{"formula": "tetragonal Sr4CaCdPNBi2", "sg": "P4mm", "xc": "SevenNet-l3i5 (machine-learned potential)", "remark": "doubtful: the cell and its end members may not have kept one structure", "mixing energy relative to Sr4CaCdN2Bi2 and Sr4CaCdP2Bi2 in the P4/mmm structure [meV per atom]": 8.414}